| Compound | Symmetry | Case | Method | Remark | Result |
|---|---|---|---|---|---|
| Cs2SeS2 | No. 36 | - | GGA-PBEsol | - | mean electron effective mass 0.57 electron masses |
| Sb2GaP3 | No. 71 | - | PET-OMat-S (machine-learned potential) | - | shear modulus (Hill average) 40.41 GPa; Young's modulus (Hill average) 103.4 GPa; Poisson's ratio (Hill average) 0.280; longitudinal speed of sound in a polycrystal 4.912 km/s; transverse speed of sound in a polycrystal 2.717 km/s; elastic Debye temperature 329.1 K |
| MgCdZn2S4 (magnesium cadmium zinc sulfide) | No. 121 | (001) in-plane biaxial strain of +2.25%, no out-of-plane cell relaxation | HSE | - | mean distance to the nearest neighbour 2.433 Å; shortest distance from S to its first shell of neighbours 2.405 Å; longest distance from S to its first shell of neighbours 2.565 Å |
| Nb4Ga2BC | No. 149 | - | r²SCAN | - | volume 14.8 Å³ per atom |
| BaGa2Se2Te2 | No. 66 | - | r²SCAN | without LO-TO splitting | highest zone-center phonon frequency 263 cm⁻¹ |
| Ag2CO3 | P21/m | +1.5% uniaxial strain along [100], other dimensions held | GGA-PBEsol | - | mean electron effective mass 0.78 electron masses |
| BaCu2Bi4 intermetallic | No. 65 | biaxial ε∥ = +0.8%, (010) plane | r²SCAN+D3(BJ) | - | density of states within about 0.2 eV of the Fermi level 0.460 states/eV per atom; energy relative to the unstrained cell 0.783 meV/atom; mean in-plane stress, positive in tension 0.720 GPa |
| B4PNSb2 | No. 25 | - | HSE | doubtful: it includes the strain energy of another functional's geometry | formation energy 0.42 eV per atom |
| AgAu3In4O8 (silver gold indium oxide) | No. 44 | - | MACE-MPA-0 (machine-learned potential) | - | lowest optical phonon at the zone centre (negative if imaginary) 41.28 cm⁻¹ |
| Ag2CuNTe4 | I-42m | - | GGA-PBEsol | - | theoretical band gap 0.00 eV |
| Ti5Fe4Ni intermetallic | No. 123 | - | HSE | - | theoretical band gap 0.00 eV |
| RuMo4Ni intermetallic | No. 156 | at p = 10 GPa | r²SCAN | - | volume 14.2 Å³ per atom |
| SrPdBr6 (strontium palladium bromide) | No. 148 | - | HSE | - | density 4.470 g/cm³; mean distance to the nearest neighbour 2.555 Å; lattice constant a 6.778 Å; lattice constant c 18.87 Å; mean distance from the Br site to its first shell of neighbours 2.472 Å |
| NpCl3 (neptunium chloride) | No. 176 | uniaxial strain ε = +1% along [0001] | AM05+U+SOC | - | largest spin moment on one atom 3.662 μB; largest orbital moment on one atom, in size 2.709 μB |
| Cu2Bi intermetallic | No. 194 | constrained to the Cu2In lattice | MS-PBEl | - | density of states within about 0.2 eV of the Fermi level 0.331 states/eV per atom |
| Al5Zn | Pmma | - | r²SCAN-L | - | density of states within about 0.4 eV of the Fermi level 0.370 states/eV per atom |